Computed values

| compound | symmetry | case | functional | change in volume [%] |
|---|---|---|---|---|
| zirconium titanate (ZrTiO4) | P-4m2, tetragonal | at 8 gigapascals | DFT-PBE | -4.681 |